Computed values

Within HISS, Y on the Hf site neighboring an O vacancy defect (Y_Hf–v_O) in baddeleyite-type HfO₂ (3-fold Hf-coordinated O site, mean distance 2.08 Å, total magnetic moment 0 μB for q = +1 and 1 μB for q = 0, metastable configuration for q = 0) (remark: the host also self-traps holes; such barriers missed their lab check, and real ones can be far lower) is found to have a classical hole trapping barrier from configuration-coordinate potential energy curves, defect charge 0 before capture of 2.34 eV and a hole capture barrier from Marcus theory (initial charge state 0) of 1.77 eV.

Zr on the Si site neighboring an O vacancy defect (Zr_Si–v_O) in low quartz (SiO₂) (overall spin moment 0 μB when the defect charge is +2, 1 μB when it is +1, metastable arrangement when it is +2) was studied in hybrid DFT (HSE06) (remark: one charge is never the lowest (negative U); one vibration describes it poorly; such barriers missed their lab check, and real ones can be far lower), where its classical hole trapping barrier from configuration-coordinate potential energy curves, defect charge +1 before capture equals 0.03 eV.

C on the O site neighboring an O vacancy defect (C_O–v_O) in beta-Ga₂O₃ [C2/m, #12] (on O bonded to 3 Ga at 1.91 Å on average and O bonded to 4 Ga at 2.01 Å on average, magnetization 1 μB per cell at charge +1 and 0 μB per cell at charge 0, not the lowest-energy form at charge +1) was studied in DFT (r2SCAN) (remark: one charge is never the lowest (negative U); the host also self-traps holes; such barriers missed their lab check, and real ones can be far lower), where its classical hole trapping barrier from configuration-coordinate potential energy curves, defect charge 0 before capture equals 0.11 eV and its hole capture barrier from Marcus theory (initial charge state 0) equals 0.05 eV.

Within DD-r2SCAN, an As substitutional neighboring a P substitutional (As_Ge–P_Ge) in diamond-cubic Ge [Fd3̄m, #227] (total magnetic moment 0 μB for q = +2 and 1 μB for q = +1) (remark: the pair isn't bound at some charges; such barriers missed their lab check, and real ones can be far lower) is found to have a classical hole trapping barrier from configuration-coordinate potential energy curves, defect charge +1 before capture of 0.03 eV.